When Ta$_{2}$Mo$_{2}$CN (Imm2) is calculated with HSE12s, the calculated bandgap is 0.0 eV.
When Sc$_{2}$Se$_{3}$ (scandium sesquiselenide) (P$\bar{3}$m1) is calculated with PET-MAD-S 1.6+D3(BJ) (machine-learned potential), the elastic constant C$_{44}$ is 8.87 GPa and the polycrystalline Poisson's ratio ν (Hill average) is 0.274.
When Ba4SbBiO (I4mm) is calculated with r2SCAN meta-GGA, the lattice parameter a is 5.268 Å, the lattice constant c is 18.86 Å, the density is 5.686 g cm⁻³ and the nearest-neighbor distance averaged over all atoms is 3.035 Å.
When CdHg3ZnS5 (R3m) (at 1.5 GPa) is calculated with r2SCAN50, the calculated smallest valence-to-conduction band gap at the same k-point is 3.386 eV.
When SrZn2Ga (R-3m) is calculated with HSE06 hybrid DFT, the D(E) averaged from about 0.2 eV below to about 0.2 eV above E$_{F}$ is 0.441 states/eV per atom, the average v$_{F}$ is 7.007 10⁵ m/s, the G$_{VRH}$ is 20.44 GPa, the Hill Young's modulus E$_{H}$ is 52.53 GPa, the polycrystalline Poisson's ratio ν (Hill average) is 0.285 and the polycrystalline P-wave velocity is 3.666 km s⁻¹.
When AcF$_{2}$I (P$\bar{3}$m1) (-1.6% axial strain in the [1$\bar{1}$00] direction) is calculated with HSE06+D3(BJ), the calculated smallest valence-to-conduction band gap at the same k-point is 5.271 eV, the strain energy is 1.712 meV atom⁻¹ and the applied uniaxial stress (σ > 0 for tension) is -1.497 GPa.
When LuAuGe (P6$_{3}$mc) (-2% axial strain in the [1$\bar{1}$00] direction) is calculated with r2SCAN meta-GGA (remark: doubtful: the average over energy may be far from the value at the Fermi level itself, and can even change the other way), the D(E) averaged from about 0.2 eV below to about 0.2 eV above E$_{F}$ is 0.162 states/eV per atom.
We ran HISS on ZrTa$_{3}$Ge$_{2}$ (Fmm2) and found that its D(E) averaged from about 0.2 eV below to about 0.2 eV above E$_{F}$ is 0.425 states/eV per atom.
When Sc$_{3}$CuIn$_{2}$Al$_{3}$ (P$\bar{6}$2m) is calculated with PET-OMAD-S (machine-learned potential), the elastic constant C$_{44}$ is 69.07 GPa, the polycrystalline Poisson's ratio ν (Hill average) is 0.259, the polycrystalline P-wave velocity is 5.372 km s⁻¹, the polycrystalline transverse sound velocity is 3.064 km s⁻¹ and the θ$_{D}$^el is 381.2 K.
When Ba2AlTaO6 (P4/mmm) is calculated with DFT (PBEsol), the V/N is 13 Å^3/atom.
We ran r2SCAN+D3(BJ)-ATM on AuLi (I4$_{1}$/amd) and found that its D(E) averaged from about 0.2 eV below to about 0.2 eV above E$_{F}$ is 0.260 states/eV per atom and its average v$_{F}$ is 9.219 10⁵ m/s.
When Rb2CsKAg4S4 (C2/m) is calculated with evGW0@r2SCAN, the calculated smallest valence-to-conduction band gap at the same k-point is 1.269 eV.
We ran DFT (PBEsol) on InGa$_{2}$N$_{2}$As (P3m1) (+2.4% (10$\bar{1}$0) biaxial strain) and found that its lowest ω$_{opt}$(Γ) (< 0 if imaginary) is 58.75 cm^-1.
When In$_{2}$BSb$_{3}$ (P3m1) is calculated with PET-MAD-S 1.6+D3(BJ) (machine-learned potential), the lowest ω$_{opt}$(Γ) (< 0 if imaginary) is 21.87 cm^-1.
We ran WC on La$_{2}$AgSi (Fm$\bar{3}$m) and found that its D(E) averaged from about 0.2 eV below to about 0.2 eV above E$_{F}$ is 0.897 states/eV per atom and its average v$_{F}$ is 2.513 10⁵ m/s.
We ran HSE06 hybrid DFT on Sc$_{3}$Ni$_{2}$Zn (P4/mmm) ((100) biaxial strain, ε$_{∥}$ = +2.4%, ε$_{⊥}$ = 0) and found that its calculated bandgap is 0.0 eV.